Calculated properties

A complex of a Cu interstitial and substitutional Zr on the Si site in quartz (silica) (space group P3₂21, no. 154) (charge 0, spin 1/2, about C1 symmetry, nucleus: Zr with 4 O at 1.93 to 2.00 Å and 1 Cu at 2.61 Å, part of the defect, 2.61 Å from the atom with the most spin) was studied in HSE06 (remark: hardly checked against measurements for such a metal; this charge is never the stable one; the isotropic part lacks core polarization), where its axial hyperfine parameter b of ⁹¹Zr (defined by A∥ = a + 2b) equals -11.4 MHz. the Si₃H₈* → SiH₃SiHSiH₃* + H* elementary reaction on Si-terminated PtSi ((011) facet, axes b < a < c) with an Si precoverage of 15.8 per nm² (slab cell with a surface area of 1.58 nm²) was studied in optB88-vdW//rev-vdW-DF2 (remark: the same calculation in rev-vdW-DF2 missed its lab check on clean surfaces' barriers; the surface itself rearranges; the search may have missed a lower arrangement of the layer), where its forward activation barrier from the adsorbed reactant equals 0.62 eV, its transition-state energy referenced to the vapor-phase reactant equals -0.04 eV and its ΔE_a,app (covered − clean), with gas-phase reference states equals 0.34 eV. Zn on In's site next to Zn on In's site in bixbyite In2O3 (space group Ia-3) (charge 0, on the In site with 6 O at 2.13 to 2.23 Å) was studied in r²SCAN, where its net Bader charge of one indium atom located 4.6 Å from the centre of the defect equals 1.94 e, its net Bader charge of one indium atom located 5.2 Å from the centre of the defect equals 1.89 e, its net Bader charge of one oxygen atom located 5.8 Å from the centre of the defect equals -1.28 e and its net Bader charge of one oxygen atom located 6.0 Å from the centre of the defect equals -1.28 e. Within r2SCAN ΔSCF on r2SCAN+rVV10 geometries, a C atom (in C4H10Ga; bonded to 2 H, C and Ga; one of 2 alike) of the adsorbed product of the step O-H* + GaEt3 → O-GaEt2* + C2H6 on hydroxylated m-HfO₂(-111) with terminal and bridging OH coverages of 2.3 and 2.3 nm⁻² (adsorption density 0.76 nm⁻²) (remark: not checked against measurements; the product may have lower forms) is found to have a ΔBE(C 1s) relative to C bonded to 2 H, C and Ga in gaseous GaEt3 of -0.72 eV, a C 1s core-level binding energy shift, initial-state term, relative to C bonded to 2 H, C and Ga in triethylgallium vapor of 0.20 eV and a final-state (screening) part of the C 1s shift (relative to C bonded to 2 H, C and Ga in gaseous GaEt3) of -0.92 eV. Within RPBE//rev-vdW-DF2, the dissociation of adsorbed Ta(CH₃OH)(CH₃O)₃N to adsorbed Ta(CH₃O)₃N and CH₃OH on N-terminated ε-TaN(10-11) (remark: the top lies below the separated reactants or products) is found to have a forward activation barrier from the adsorbed reactant of -0.05 eV. AlH₂* + CuCl* → AlH₂Cl* + Cu* on Al/Cu-terminated θ-CuAl₂(101) was studied in harmonic transition-state theory on RPBE//rev-vdW-DF2, where its 200 °C forward rate constant per site at unit coverages, log10(k/s⁻¹) equals 9.2, its 300 °C forward rate constant per site at unit coverages, log10(k/s⁻¹) equals 9.8, its 400 °C forward rate constant per site at unit coverages, log10(k/s⁻¹) equals 10.2 and its log10 of the site-normalized backward rate constant in s⁻¹ at unit coverages, 300 °C equals 7.1. Within HSE06, substitutional Zn on the Ga site in ordered Ga₀.₅Al₀.₅Sb (space group P-4m2, no. 115) (ordered alloy) is found to have a Zn–Sb nearest-neighbour bond length for charge -1 of 2.63 angstrom and a Zn off-site displacement, q = -1 of 0.01 angstrom. Within CCSD(T)//ωB97X-D3(BJ), the gas-phase dissociative ionization e⁻ + Si(OH)2(OEt)2 → Si(OH)(OEt)2⁺ + OH + 2 e⁻ (remark: not checked against measurements) is found to have a thermodynamic energy threshold E_thr at 0 K of 11.98 eV. Within HSE06+D3(BJ), an intact Al–O bond near the interface of non-crystalline Al₂O₃ on a monolayer of MoS₂ (2.1 Å into the amorphous Al2O3 from interface 1, total charge 0, reaction: among the atoms of Al-O + HF, a step that breaks Al-O, Al-O, Al-O and O-H and forms Al-O, Al-O and O-H) (remark: one path at one site in one model; may include a change elsewhere in the stack; not checked against measurements) is found to have an energy of reaction (final minus initial state) of -0.34 eV. Ru at the symmetric Σ5 (210)[001] tilt GB in W (bcc) (1.11 solutes per nm² of boundary) was studied in RPBE (remark: the same calculation in r2SCAN missed its lab check), where its impurity segregation energy at its preferred segregation site, relative to its preferred site in bulk tungsten (negative if bound) equals -1.38 eV. An O atom (bonded to 1 In and 2 Ga; 3.23 Å from the defect) at an O vacancy holding two H (charge +2; as one H on metal and a hydroxyl; the missing O was bonded to 2 In and 2 Ga; nearest metals Ga at 1.8 Å, Ga at 1.9 Å, In at 2.7 Å, In at 3.2 Å and Ga at 3.5 Å) in amorphous In-Ga-O with In:Ga = 2:1 was studied in LAK on r2SCAN geometries (remark: such values missed their lab check; a learned potential made the glass; includes a lasting rearrangement of the glass), where its ¹⁷O C_Q equals 3.78 MHz. the reaction CH2CHCHCH2* → CH2CHCHCH* + H* on Hf/N-terminated HfN(100) was studied in harmonic transition-state theory on RPBE//rev-vdW-DF2, where its log10(k_f/s⁻¹) at 200 °C equals -5.5, its log10(k_f/s⁻¹) at 300 °C equals -2.2, its log10(k_f/s⁻¹) at 400 °C equals 0.1, its log10 of the site-normalized backward rate constant in s⁻¹ at unit coverages, 300 °C equals 3.7 and its log₁₀ of the surface reaction probability per collision from the gas phase at 300 °C equals -7.4. A complex of the O vacancy and substitutional N on the O site in alpha-alumina (space group R-3c, no. 167) (μ_tot(q = +1) = 0 μB, μ_tot(q = 0) = 1 μB) was studied in HISS (remark: such barriers missed their lab check, and real ones can be far lower), where its classical activation energy for electron capture at charge +1, from the CC diagram equals 1.62 eV, its Marcus barrier height for electron trapping at the defect with charge +1 equals 1.42 eV, its classical barrier to hole trapping by the defect in charge state 0, from configuration-coordinate curves equals 1.80 eV and its nonradiative hole capture barrier in the Marcus approximation, charge state 0 before capture equals 1.58 eV. A complex of substitutional Si on the B site and substitutional Al on the B site in h-boron nitride (q = 0, S = 1/2, approximately C1 symmetry, experimental lattice) was studied in DD-PBE0 on HSE06 geometries, where its total spin population on the Al atoms equals 0.00 electrons, its total spin population on the B atoms equals 0.10 electrons, its total spin population on the N atoms equals 0.31 electrons and its total spin population on the Si atoms equals 0.59 electrons. hafnium (Hf) (space group P6₃/mmc, no. 194) (under [10-10] uniaxial tensile stress) was studied in r²SCAN, where its separation of the neighboring hafnium atoms pulled apart most under tensile loading to 0% strain equals 3.194 angstrom, its separation of the neighboring hafnium atoms pulled apart most under tensile loading to 1% strain equals 3.216 angstrom, its separation of the neighboring hafnium atoms pulled apart most under tensile loading to 2.5% strain equals 3.249 angstrom and its separation of the neighboring hafnium atoms pulled apart most under tensile loading to 5% strain equals 3.305 angstrom. Within TASK on r2SCAN+rVV10 geometries, a short-circuited TaN(111)/Hf₀.₅Zr₀.₅O₂(001)/TaN(111) capacitor with a polar Pca2_1 film and Ta-terminated electrodes (8 cation planes thick, ordered alloy, rock-salt TaN strained to fit the film, abrupt single-domain model, polarization counted from cubic fluorite, with 1/2 N added for each outermost cation at its top interface) (remark: not checked against measurements; an electrode reconstructed; such voltages were far off in lab checks, mostly with the wrong sign) is found to have a built-in potential at zero displacement field (top minus bottom electron barrier) of -0.40 V.